Computed values

SrRhAs [P2₁3] was studied in SevenNet-0 (machine-learned potential), where its ΔE_f equals -0.9 eV atom⁻¹.

CaCe₂O₄ [Fd3̄m] was studied in DFT (PBEsol), where its ΔE_f equals -3.1 eV atom⁻¹.